First-principles data

Q: What does CCSD(T)-corrected RPA+rSE//r2SCAN+rVV10 give for SiMe3(OMe) adsorbed on amorphous SiO2 with 4.1 OH per nm² (coverage 0.69 per nm², intact) (remark: not checked against measurements; one small patch, and a learned potential made the glass; the surface is metastable, as it has a lower form)?
A: The adsorption energy (negative if bound) is -0.94 eV.

Task: estimate the rev-vdW-DF2//r2SCAN+rVV10 result for SiMe3(OH) adsorbed on bare Si(100), with buckled dimers (p(2×2)) (coverage 0.85 per nm², intact) (remark: the same calculation in r2SCAN+rVV10 missed its lab check; at best metastable, as a reacted form is lower in r2SCAN+rVV10).
Answer: adsorption energy (negative if bound) -1.25 eV

Q: What does HSE06-D3//r2SCAN+rVV10 give for hydroxylated monoclinic ZrO2(-111) with 2.3 terminal OH, 2.3 bridging OH and 2.3 H2O per nm², with HfCl4 adsorbed (coverage 0.75 per nm², intact) (remark: not checked against measurements; a bond of the surface opens)?
A: The adsorption energy (negative if bound) is -3.09 eV.

Task: estimate the r2SCAN+rVV10//rev-vdW-DF2 result for adsorbed BI3 on Mo(111) (remark: the same calculation in rev-vdW-DF2 missed its lab check).
Answer: adsorption energy (negative if bound) -2.90 eV and formation energy (against HI(g), BH3(g) and H2(g)) -4.58 eV

Task: estimate the r2SCAN+rVV10 result for adsorbed Mo(C6H6)2 on the hydroxylated (-111) surface of monoclinic HfO2, with 2.3 terminal and 2.3 bridging OH groups per nm² (coverage 0.76 per nm², intact) (remark: not checked against measurements).
Answer: adsorption energy (negative if bound) -0.84 eV

Task: estimate the r2SCAN+rVV10 result for HfCl4 on the Si0.5Ge0.5(100) surface bearing OH on Si and H on Ge of every dimer in the alternate-side configuration (coverage 0.82 per nm², intact) (remark: not checked against measurements; one random arrangement of the alloy).
Answer: adsorption energy (negative if bound) -1.21 eV

Q: What does optB88-vdW//rev-vdW-DF2 give for N2 adsorbed on the Rh(111) surface precovered with 11.9 × 10^14 F atoms/cm² (1.01 nm² cell) (remark: the same calculation in rev-vdW-DF2 missed its lab check on clean surfaces)?
A: The adsorption energy (negative if bound) is -0.52 eV and the change in adsorption energy from the clean surface (positive if weaker) is 0.11 eV.

Q: What does RPBE-D3//r2SCAN+rVV10 give for adsorption system of NF3 on hydroxylated TiO2(001) (anatase), 4.7 terminal OH nm^-2 (coverage 0.78 per nm², intact) (remark: not checked against measurements; the real surface's reconstruction is left out; at best metastable, as a reacted form is lower in r2SCAN+rVV10)?
A: The adsorption energy (negative if bound) is -0.16 eV.